{"formula": "CsScSe2", "sg": "#15", "xc": "r²SCAN+rVV10", "weight loss as selenium in the first decomposition step [%]": 7.8}
{"formula": "PbSe3Si", "sg": "#14", "xc": "r²SCAN+rVV10", "weight loss as selenium in the first decomposition step [%]": 16.7}
{"formula": "InScSe4Tl2", "sg": "#10", "xc": "r²SCAN+rVV10", "weight loss as selenium in the first decomposition step [%]": 17.9}
{"formula": "Bi3K3Se8Sr2", "sg": "#166", "xc": "r²SCAN+rVV10", "weight loss as selenium in the first decomposition step [%]": 15.3}
{"formula": "CaSe2Zr", "sg": "#194", "xc": "r2SCAN", "weight loss as selenium in the first decomposition step [%]": 13.7}
{"formula": "BiAl4Se5", "sg": "P1", "xc": "r²SCAN+rVV10", "weight loss as selenium in the first decomposition step [%]": 55.5}
{"formula": "InSe3Si", "sg": "#14", "xc": "r²SCAN+rVV10", "weight loss as selenium in the first decomposition step [%]": 41.6}